We ran DFT-r2SCAN on CaHf15O31 (P1, No. 1) and found that its splitting of the top two valence bands is 0.01 eV. When KAg3Te2 (C2/m, No. 12) is calculated with r2SCAN+rVV10 (remark: elastically unstable), the D_calc is 6.32 g cm⁻³.